Calculated properties

BaPu2O4 (Fd-3m) by DFT (r2SCAN) → net magnetization 1.43 μ_B/atom
Ti2CBi (R-3m) by DFT (r2SCAN) → net magnetization 0.08 μ_B/atom
LiEuO2 (lithium europium oxide) (No. 62) by DFT (r2SCAN) → net magnetization 1.50 μ_B/atom
Rb2CePa2Te6 (rubidium cerium protactinium telluride) (No. 12) by r2SCAN+rVV10 → net magnetization 0.36 μ_B/atom
ScTiGe (scandium titanium germanide) (No. 129) by DFT (r2SCAN) → net magnetization 0.00 μ_B/atom
Sc5CoCu2 intermetallic (No. 55) by DFT (r2SCAN) → net magnetization 0.01 μ_B/atom
Ag(HF2)F3 (No. 2) by r2SCAN+rVV10 → net magnetization 0.00 μ_B/atom
Sc3Cu2 intermetallic (No. 127) by DFT (r2SCAN) → net magnetization 0.28 μ_B/atom
La5YSn3 intermetallic (No. 193) by DFT (r2SCAN) → net magnetization 0.55 μ_B/atom
SrIrO4 (Cmc21) by DFT (r2SCAN) → net magnetization 0.00 μ_B/atom
Ba2AgNpSe5 (Cmc21) by r2SCAN+rVV10 → net magnetization 0.00 μ_B/atom
PuPdPb (P63/mmc) by DFT (r2SCAN) → net magnetization 0.00 μ_B/atom